DFT results

1. Fe5B6 (space group Cmmm): r²SCAN bulk modulus B$_{0}$ 237 GPa
2. Sr2FeTaO6 (space group C2/m): r2SCAN+rVV10 electron band mass 3.11 m_e
3. Ni$_{3}$RuGe$_{2}$(102) slab (space group #26): RPBE H adsorption energy (RPBE) -0.57 eV
4. Ba$_{2}$Ag$_{7}$ (space group #166): r²SCAN density 8.00 g/cc, energy relative to competing phases 40 meV atom⁻¹, cohesive energy per atom 2.85 eV per atom, density of states at the Fermi energy 0.39 per eV per atom
5. AgAlTe2 (space group I-42d), (110) surface: the study of adsorption in HSE06+D4 (starting from r2SCAN+rVV10's structures) energy of adsorption of CO from the D4-corrected HSE06 hybrid functional -0.60 eV
6. RhSn$_{7}$O$_{16}$ (space group #148): r2SCANh theoretical energy gap 1.25 eV
7. CsHgTl$_{3}$ (space group #107): r²SCAN shear modulus G 7 GPa, Young's modulus of elasticity 19 GPa
8. molybdenum sesquioxide (space group #167): r²SCAN ΔE$_{f}$ -1.87 eV per atom
9. InAsTe3 (space group P21/c): r2SCAN+rVV10 V/N 33.5 A^3/atom
10. Cu$_{2}$Ga$_{2}$Te$_{3}$S (space group #5): HSE theoretical minimum direct energy gap 1.46 eV, bandgap calculated with spin–orbit coupling (SOC) 1.31 eV
11. Mg$_{2}$CdO$_{3}$ (space group #164), start: r²SCAN: G0W0@r2SCAN lowest direct r2SCAN+G0W0 bandgap 4.47 eV, ΔE$_{g}$ (direct minus fundamental, G0W0 from r²SCAN) 0.12 eV
12. tetragonal LaC2 (space group I4/mmm): r2SCAN+rVV10 magnetic moment per atom 0.00 Bohr magnetons per atom
13. Hf2Ag (space group I4/mcm), (321) surface: r2SCAN+rVV10 electron work function 3.90 eV
14. Ni$_{7}$RhSi$_{16}$ (space group #225): r²SCAN density 5.03 g/cc, energy relative to competing phases 5 meV atom⁻¹, cohesive energy per atom 5.07 eV per atom, density of states at the Fermi energy 0.24 per eV per atom
15. ScZrN$_{2}$(10-14) slab (space group #166): r²SCAN E$_{surf}$ 1.48 J/m2
16. RuPt$_{3}$(001) slab (space group #123), slab: large: r²SCAN r²SCAN ΔE$_{ads}$(H) -0.64 eV, r²SCAN ΔE$_{ads}$(S) -2.173 eV, r²SCAN adsorption energy difference ΔE_H* − ΔE_S* 1.53 eV